Computed values

* ordered W0.25Mo0.75S2 in Pmm2, substitutional Re impurity at the Mo site (site 3 of 3), substitution level 1/6: PBE+D3(BJ) lattice constant a 3.142 angstrom, cell length b 12.05 angstrom, lattice constant c 5.443 angstrom, mean distance between the dopant and its 6 nearest neighbours 2.397 angstrom, volume change per atom -0.873 %
* Ga2Al3As2Sb3 in Cm, (010) surface, 4.3 Å film: DFT-PBE surface energy 0.43 J/m^2
* ZnInAlO4(11-20) slab in R3m, 8.2 Å thick film: hybrid DFT (HSE06) calculated E_g^dir 3.180 eV
* In4TeSeS2 in Pm, two-dimensional structure, 2L: DFT (LDA) directional harmonic mean hole mass ⟨1/m_h*⟩⁻¹ 0.265 m₀